Computed values

PBE+D3(BJ) predicts that In2SeS in R3m (+1.5% uniaxial strain along [0001], other dimensions held) has an energy relative to the unstrained cell of 0.569 meV/atom and a uniaxial stress, positive in tension of 0.465 GPa. optB88-vdW predicts that WMoSe4 in P-6m2 (+2.25% biaxial strain in the (0001) plane) has a lowest optical phonon at the zone centre (negative if imaginary) of 21.15 cm⁻¹. GGA-PBEsol gives hexagonal trirubidium antimonide in P6_3/mmc (-3% uniaxial strain along [1-100]) a mean transverse strain of 0.880 %. PBEsol+D3 gives Mg5ZnO6 in Cmmm a formation energy of -2.81 eV per atom. MACE-MPA-0 (machine-learned potential) gives WMoRu6 in P-6m2 a lowest optical phonon at the zone centre (negative if imaginary) of 99.16 cm⁻¹. rev-vdW-DF2 predicts that ordered Sn0.5Ge0.5Se2 in P-3m1 (-2.4% uniaxial strain along [0001]) has a density of states within about 0.2 eV of the Fermi level of 0.233 states/eV per atom, an energy relative to the unstrained cell of 1.046 meV/atom and a uniaxial stress, positive in tension of -0.510 GPa. GGA-PBEsol predicts that PbSrZrSnO6 in P4/mmm has a hole mass (harmonic mean over directions) of 1.473 m_e. GGA-PBEsol predicts that K3Ta2NbO9 in P4/mmm (+1% biaxial strain in the (110) plane) has a lattice constant a of 3.994 Å, a lattice constant c of 12.08 Å, a density of 6.170 g/cm³, a mean distance to the nearest neighbour of 2.161 Å, a shortest distance from O to its first shell of neighbours of 1.997 Å and a longest distance from O to its first shell of neighbours of 2.017 Å.